1. triclinic MgCd3Ti4N8 [P1]: optB88-vdW (remark: doubtful: it includes the strain energy of another functional's geometry) CdTiN2–MgTiN2 mixing energy (Pna21 endmembers as reference) 10.06 meV/atom